Crystal; Space group; Functional; Remark; Result
HfTiN2; P4/mmm; r²SCAN; -; density of electronic states g(E) within roughly 0.4 eV on either side of the Fermi level 0.391 states/eV per atom
2H-LiNbS2; -; GGA-PBEsol; doubtful; c-axis phonon thermal conductivity κ_ph at T = 300 K 3.335 W/(m·K)
ZrTi2TaN4; P4mm; r²SCAN; -; "density of electronic states g(E) within roughly 0.2 eV on either side of the Fermi level 0.395 states/eV per atom; G_Hill 167.3 GPa; polycrystalline Young's modulus (Hill) 420.6 GPa; single-crystal elastic constant C11 502.1 GPa; single-crystal elastic constant C12 247.9 GPa; single-crystal elastic constant C13 132.5 GPa"
HfSnS4; No. 82; LDA; doubtful: it relaxed to a cell whose proportions differ from the given one's by over 8%; formation energy -0.81 eV/atom